DFT results

Compound  Space group  Case  Theory  Remark  Result
MgRh4Se8  F-43m  -  PET-MAD-S 1.6 (machine-learned potential)  -  isotropic aggregate VP 3.293 km s⁻¹; transverse elastic wave velocity in the polycrystal 1.496 km s⁻¹; θD from elastic constants 178.0 K
Y5SnS4  I4/m  (110) surface, 12.5 Å film  DFT (PBEsol)  -  surface energy per unit area 1.0 J/m^2
tetragonal Cd4 La1 Mg2 Y1  P4/mmm, no. 123  -  SevenNet-0 (machine-learned potential)  -  V/N 25 Å³ per atom
trigonal Pt2 Rh1 Ru5(11-20) slab  P3m1, no. 156  t_film = 6.8 Å  DFT (PBEsol)  -  E_vac − EF 4.8 eV
tetragonal Ir2 La1 Sc1 Ti1  I-4m2, no. 119  -  DFT (PBEsol)  -  density of electronic states g(E) within roughly 0.2 eV on either side of the Fermi level 0.929 states/eV per atom; isotropic shear modulus μ (Hill approximation) 16.75 GPa; Young's modulus (Voigt–Reuss–Hill average) 48.17 GPa; c11 148.7 GPa; c12 124.8 GPa; c13 108.9 GPa
NbCu2  P6/mmm  -  PET-MAD-S 1.6 (machine-learned potential)  -  incompressibility 148 GPa
weberite-type Ag2CoAlF7  -  neutral Ag vacancy defect (4-fold site), 44-atom host supercell, chemical potentials taken from the elemental phases  DFT (PBEsol)  -  energy of formation -0.9 eV
tetragonal Au4 Cu1  I4/mmm, no. 139  -  r²SCAN+SOC  doubtful  density of electronic states g(E) within roughly 0.4 eV on either side of the Fermi level 0.260 states/eV per atom
tetragonal Ba2 Se3(110) slab  I41md, no. 109  t_film = 12.8 Å  DFT (PBEsol)  -  valence band maximum below the vacuum level 4.6 eV
orthorhombic Al6 Cu1 Ni2 Pt3  Cmmm, no. 65  neutral Al vacancy defect (next to 6 Al, 4 Ni and 4 Pt), 24-atom host supercell, chemical potentials taken from the elemental phases  DFT (PBEsol)  -  energy of formation 2.0 eV
monoclinic Cr1 Nb1 V2  C2/m, no. 12  -  r2SCAN meta-GGA  -  V/N 14 Å³ per atom
hexagonal Pd2 Sb1 Zr1  P63/mmc, no. 194  -  DFT-LDA  -  density of electronic states g(E) within roughly 0.4 eV on either side of the Fermi level 0.561 states/eV per atom
Co3NiAu2Cu2N2  Fmmm  -  r2SCAN meta-GGA  -  average bond length from Co to its 2 closest atoms 1.887 Å
tetragonal C1 Hf3 N2 Nb1  I4mm, no. 107  -  MACE-MPA-0 (machine-learned potential)  -  c44 120.6 GPa; VRH Poisson's ratio 0.271; isotropic aggregate VP 5.814 km s⁻¹; transverse elastic wave velocity in the polycrystal 3.257 km s⁻¹; θD from elastic constants 456.9 K
tetragonal Al5 Ca1 Rh1  P4/mmm, no. 123  Pb-for-Al substitution (12-fold site), sublattice concentration 1/20  DFT-LDA  -  density of electronic states g(E) within roughly 0.4 eV on either side of the Fermi level 0.322 states/eV per atom
CdInGaO4  Cm  N substituting for O (next to 2 Cd, 1 Ga and 1 In), 1 in 16  Hartree-Fock  -  M_tot per cell 1 μ_B; largest single-site spin moment (m_max) 0.791 μ_B